Calculations on monoclinic YTa3O9 [P2_1/m, monoclinic] with r2SCAN yield a formation energy of -3.31 eV/atom. With r2SCAN+rVV10, we obtain for triclinic C13H11ClO4 [P-1, triclinic] an electrons per atom (filled shells, C 2p) of 2.7, a band centre from the valence band top (filled shells, C 2p) of -5.11 eV, an electrons per atom (filled shells, H 1s) of 0.7, a band centre from the valence band top (filled shells, H 1s) of -5.35 eV, an electrons per atom (filled shells, O 2p) of 4.5 and a band centre from the valence band top (filled shells, O 2p) of -4.13 eV.